Calculated properties

the gas-phase dissociative ionization e⁻ + GaH(NMe2) → GaH + NMe2⁺ (rearranged) + 2 e⁻ was studied in ωB97M-V//ωB97X-D3(BJ) (remark: not checked against measurements), where its reaction threshold energy from thermochemistry at 0 K equals 7.29 eV.

Within r²SCAN molecular dynamics, one impact of a neutral 25 eV He atom on pristine tungsten (100) surface (incident along the normal, on a line that passes 1.86 Å from W at the top and 1.91 Å from W at the top, slab at 0 K) (remark: one trajectory, not a mean) is found to have a He projectile depth at deepest penetration (from the topmost host atom, positive downward) of 8.85 Å, a distance of closest approach between the projectile and any W atom of 1.04 Å and a maximum W recoil energy in the slab of 1.69 eV.

Within r²SCAN+rVV10, Zr-substituted wurtzite AlN (cation-site fraction 6.25%) with compensating cation vacancies (cation-site fraction 2.08%) ((0001) film at +2% biaxial strain, one quasi-random Al44Zr3N48 cell, lowest unconstrained path found for polarization reversal in 48 formula units) (remark: not checked against measurements) is found to have a polarization reversal barrier of 65.5 meV per formula unit.

Within r²SCAN+rVV10, polar orthorhombic (Pca21) HfO2 with Ba on 6.25% of the cation sites and compensating vacancies on 3.12% of the O sites (clamped to the polar phase's (001) plane at 0% biaxial strain, in its own lowest orientation, one quasi-random Hf30Ba2O62 cell) is found to have a cell volume normalised by the number of cation sites of 33.76 Å3 and a σ∥ (mean in-plane stress, tensile positive) of 0.0 GPa.

the bond-breaking step that turns adsorbed SiF₂I₂ into adsorbed SiFI₂ plus fluorine adatom on Si/Ti-terminated Ti₅Si₃(0001) was studied in harmonic transition-state theory on optB88-vdW//rev-vdW-DF2 (remark: the same calculation in rev-vdW-DF2 missed its lab check on barriers; the program warned about an electronic state; the barrier may be too low, as DFT didn't follow the whole path; it probably has a faster way to split), where its log10 of the site-normalized backward rate constant in s⁻¹ at unit coverages, 300 °C equals -2.4 and its log10 of the reaction probability per incident gas molecule at 300 °C equals 0.0.

Within rev-vdW-DF2, H2 adsorbed on Al/Sc-terminated Al3Sc(111) precovered with 16.4 Al per nm² (1.16 nm² cell) is found to have a H–H bond distance in the adsorbate of 0.75 Å.

Within r²SCAN ΔSCF, an In atom (with a share of the trapped electrons; neighbours O at 2.03, 2.14 and 2.19 Å; nearest metal Ga at 2.53 Å; 3.4 Å from the defect) at interstitial H (charge -1; as a hydroxyl; nearest metals Ga at 2.5 Å, Ga at 2.7 Å, In at 2.7 Å, In at 2.7 Å and Zn at 2.8 Å) in amorphous InGaZnO_x (In/Ga/Zn molar ratio 1/4/1) (remark: not checked against measurements; a learned potential made the glass; metals trap two of the electrons, and in HSE06 such forms are almost never as stable as charge +1; includes a lasting rearrangement of the glass; without the cell's charged background, about 0.2 eV higher per unit of positive charge) is found to have an In 3d XPS binding energy shift vs. the mean over In atoms in the defect-free film of -0.25 eV.

Within PBEsol on r²SCAN geometries, Ca on W's site in WN in Pm-3m (remark: not checked against measurements) is found to have a dissolution energy of Ca with elemental bulk Ca and W as reference states of 2.70 eV.

gaseous RuCl2Br (name: bromodichlororuthenium) was studied in G0W0@ωB97X-D3(BJ)//ωB97X-D3(BJ) (remark: not checked against measurements), where its EB of occupied level 1 (numbered from the HOMO, degenerate levels grouped) equals 9.7 eV, its EB of occupied level 2 (numbered from the HOMO, degenerate levels grouped) equals 10.1 eV, its EB of occupied level 3 (numbered from the HOMO, degenerate levels grouped) equals 10.6 eV, its EB of occupied level 4 (numbered from the HOMO, degenerate levels grouped) equals 10.7 eV, its EB of occupied level 5 (numbered from the HOMO, degenerate levels grouped) equals 10.7 eV and its EB of occupied level 6 (numbered from the HOMO, degenerate levels grouped) equals 10.9 eV.

Within DFT-HSE06, Mg(B)–Mg(B) in BN (boron nitride) in F4̄3m, No. 216 (charge -1, spin 1/2, about C2v symmetry, nucleus: B with 4 N at 1.46 to 1.60 Å, 1.46 Å from the atom with the most spin, mean of 2 alike) (remark: in a test radical the isotropic part was over 25% off the all-electron value) is found to have an a_iso(¹¹B) of -19.8 MHz and an axial part b of the boron-11 hyperfine tensor (where A∥ = a + 2b) of 2.31 MHz.

Si(110), with one H on each top Si atom, after replacing 7.2 H per nm² by I (1.25 nm² cell) was studied in r²SCAN+rVV10 (remark: a rebuilt layer, which a real surface needn't reach; this method missed its lab check on level shifts), where its vacuum level shift relative to the unmodified surface, referenced to the electrostatic potential deep in the slab equals 0.53 eV.

Al hopping between interstitial positions in Ni₂Si (dinickel silicide) in Pnma, No. 62 (axes b < a < c) was studied in DFT-r2SCAN (remark: not checked against measurements), where its diffusion barrier along [010] equals 1.23 eV, its Em in the (100) plane equals 1.47 eV, its migration barrier in all three dimensions equals 1.66 eV and its highest saddle-point energy along the Al diffusion path relative to bulk Al equals 4.26 eV.

Within r²SCAN-D4//ωB97X-D3(BJ), the gas-phase oxidative addition Ru(acac)2(CO) + CH3CH2I → Ru(C2H5)(acac)2I(CO) (acac: acetylacetonate) (remark: the same calculation in ωB97M-V missed its lab check on activation energies; part of the path wasn't followed, so the barrier may be higher; backside and radical paths weren't searched) is found to have a ΔH‡ (298 K, singlet path, vs. separated reactants) of 59.8 kJ mol⁻¹.

Within TASK on r²SCAN geometries, rutile GeO₂ (P42/mnm) doped with Sn on 4.17% of the Ge sites (1.5×10²¹ cm⁻³) (periodic array of neutral dopants, at the undoped r2SCAN lattice, no spin-orbit coupling) (remark: not checked against measurements) is found to have a ΔEV on doping (host-core aligned) of -0.019 eV, a spectral weight retained by the valence band edge of 99 %, a Sn contribution to the valence band maximum of 0.0 %, a host-core-aligned shift of the conduction band minimum (CBM) with doping of 0.078 eV, a conduction-band-edge spectral weight after doping of 99 % and a projection of the CBM state onto Sn of 2.0 %.

Within CCSD(T)//ωB97X-D3(BJ), the gas-phase ion-pair formation e⁻ + TaMeCl4 → TaMeCl3⁺ + Cl⁻ + e⁻ (remark: not checked against measurements) is found to have a reaction threshold energy from thermochemistry at 0 K of 7.13 eV.

The reaction O-H* + ZnEt2 → O-ZnEt* + C2H6 (first ligand exchange) on α-cristobalite SiO₂ (101) bearing 2.4 Me3SiO groups/nm² and 2.4 OH/nm² (1.63 nm² cell) was studied in r²SCAN+rVV10, where its new Zn-O bond length in the product equals 1.80 Å.

Within DFT-r2SCAN, interstitial oxygen in low-density amorphous InGaZnO₄ (4.75 g/cm³) (at a site where it rests at charge 0 as a peroxide ion, with O bonded to Ga at 1.91 Å, In at 2.21 Å, and O bonded to Zn at 2.06 Å, In at 2.22 Å, Fermi level at the conduction band minimum, against ½O2) (remark: a learned potential made the glass; not checked against measurements, and a related check on crystals missed; one site in one model; a lower form exists) is found to have a defect formation energy, q = 0 of 0.71 eV.

Within DFT-HSE06, B on C's site next to Ge on C's site in C in Fd-3m (in its lowest form at each charge) (remark: the pair may not be bound) is found to have a lowest eigenvalue of the elastic dipole tensor in charge state -1, with the Fermi level at the VBM (positive for lattice expansion) of 36.6 eV, an intermediate principal value of the elastic dipole tensor (positive = expansive) for charge state -1, Fermi level at the VBM of 36.6 eV and a most positive principal value of the elastic dipole tensor for charge state -1, Fermi level pinned at the VBM (positive for an expansive defect) of 36.9 eV.

Within DFT-HSE06, Ta(Zr)–La(Zr) in m-zirconium(IV) oxide (charge -1, spin 1/2, about C1 symmetry, nucleus: O with 1 Ta at 2.14 Å and 3 Zr at 2.17 to 2.26 Å, 2.14 Å from the atom with the most spin) is found to have a ¹⁷O isotropic hyperfine coupling constant of 1.25 MHz, a ¹⁷O anisotropic HFCC A_aniso (A∥ = A_iso + 2A_aniso) of -3.35 MHz, a nuclear quadrupole coupling constant of ¹⁷O of -1.07 MHz, an asymmetry of the EFG tensor of 0.87, a Voronoi spin population of the atom of 0.034 electrons and a spin-up minus spin-down p occupation in the atom's PAW sphere of 0.006 electrons.

Within optB88-vdW//rev-vdW-DF2, the elementary step OCFO* + * → CFO* + O* on Ir(100) (remark: the same calculation in rev-vdW-DF2 missed its lab check) is found to have an activation energy (Ea) relative to the adsorbed reactant state of 0.71 eV.

Within rev-vdW-DF2, a lone Os ad-atom directly on InAs(110), with no layer in between (remark: the same calculation in r2SCAN+rVV10 missed its lab check on barriers; a lower site may have been missed; the adatom is metastable, as it's lower once it enters or rearranges the surface; it may sink or react before it hops) is found to have a lowest hopping diffusion barrier of 0.841 eV.

Be(Sn) in inverse spinel dizinc stannate in P4₁22, No. 91 was studied in DFT-r2SCAN (remark: this charge state isn't settled), where its on-site magnetic moment of Be in the +1 charge state, integrated over the PAW sphere equals -0.01 μB and its on-site magnetic moment of Be in the -1 charge state, integrated over the PAW sphere equals 0.00 μB.

An In atom (bonded to 6 O at 2.11 to 2.32 Å) in amorphous In-Ga-Zn oxide (In:Ga:Zn = 4:1:1) (defect-free, quenched sample 7) was studied in LAK on r²SCAN geometries (remark: such values missed their lab check, which had only other elements; a learned potential made the glass), where its ¹¹⁵In quadrupolar coupling constant C_Q equals 137 MHz.

Within HSE06//r²SCAN+rVV10, the removal of one surface atom as SiCl3(g) on initially unpassivated 4H-SiC(112̄0) with 14.9 nm⁻² adsorbed Cl (1.07 nm² cell) (remark: not checked against measurements; a rebuilt layer, which a real surface needn't reach; an upper bound) is found to have a removal energy at the easiest site found, with any ligands taken from the surface of 4.68 eV.

Within DFT-HSE06, Tc on Al's site in alpha-Al2O3 in R-3c (net spin 3 μB at charge +1 and 2 μB at charge 0) (remark: such barriers missed their lab check, and real ones can be far lower) is found to have an Eb (Marcus), electron capture, q = +1 of 2.26 eV, a classical hole-capture energy barrier from the crossing of the configuration-coordinate curves, initial charge 0 of 2.10 eV and a Marcus activation energy for hole capture by the defect in charge state 0 of 1.99 eV.

Within r²SCAN+rVV10//rev-vdW-DF2, NiCp2 adsorbed on Ni/Si-terminated NiSi(111) precovered with 2.6 N(CH3)2 per nm² (1.54 nm² cell) (remark: the same calculation in rev-vdW-DF2 missed its lab check on clean surfaces) is found to have an adsorption energy E_ads (negative = bound) of -0.95 eV and an adsorption energy difference from the bare surface (positive if weaker) of 0.82 eV.

An In atom (bonded to 6 O; 3.48 Å from the defect) at an O vacancy holding two H (charge +2; as one H on metal and a hydroxyl; the missing O was bonded to 4 In; nearest metals In at 2.1 Å, In at 2.1 Å, In at 2.4 Å, In at 2.6 Å and In at 3.5 Å) in glassy In₂O₃ was studied in LAK on r²SCAN geometries (remark: such values missed their lab check, which had only other elements; a learned potential made the glass), where its ¹¹⁵In quadrupolar coupling constant C_Q equals 129 MHz.

a single Mo adatom on Al(111) with Mn in a quarter of its top layer was studied in RPBE (remark: not checked against measurements; the search for paths was incomplete; a lower route may have been missed; the adatom is metastable, as it's lower once it enters or rearranges the surface; the adatom is partly embedded, or the surface buckles under it; the added element's arrangement is assumed), where its lowest hopping diffusion barrier equals 2.111 eV and its adatom–surface atom exchange barrier, Eex equals 0.369 eV.

The etch step CCl4(g) → CCl3 (on 1 Sr) + Cl (on 2 Sr), where the CCl3 is held only through its Cl, with no bond from its C to the surface (CCl4 breaking its C-Cl bond) on adsorbate-free, SrO-terminated (001) slab of tetragonal SrTiO₃ (1.21 nm² cell) was studied in HSE06-D3(BJ)//r²SCAN+rVV10 (remark: not checked against measurements), where its reactant adsorption energy before reaction (negative means binding) equals -0.82 eV and its ΔE of the same dissociation (separated reactants → most stable product found, not necessarily bonded as written) equals -0.21 eV.

A C atom (in a molecule with no bond to the surface; bonded to O and Co; one of 6 alike) of intact adsorbed dicobalt hexacarbonyl tert-butylacetylene on β-Si₃N₄(0001) slab terminated by 6.0 NH₂ and 6.0 NH per square nanometer of surface (coverage 0.67 per nm²) was studied in r²SCAN ΔSCF on r²SCAN+rVV10 geometries (remark: not checked against measurements), where its initial-state part of the C 1s shift (relative to C bonded to O and Co in gaseous CCTBA, a mean over 6 such atoms) equals -0.24 eV.

gas-phase ligand exchange between TaI₅ and Al(N(CH₃)₂)3 to form Ta(N(CH₃)₂)I4 and Al(N(CH₃)₂)2I was studied in r²SCAN-D4//ωB97X-D3(BJ) (remark: not checked against measurements), where its enthalpy of reaction at 298 K equals -79.4 kJ mol⁻¹.

Within r²SCAN on r²SCAN+rVV10 geometries, an O atom (in O2; bonded to O, and to Ge of the surface; one of 2 alike) of reacted O2 (inserted into a surface Ge-Ge bond) on Ge(100)-(2×1), with one H on each dimer atom (coverage 0.78 per nm²) (remark: other products may be lower) is found to have a ground-state Bader charge of O of -0.62 e and a range of initial-state O 1s core-level shifts among like atoms (max − min) of 0.10 eV.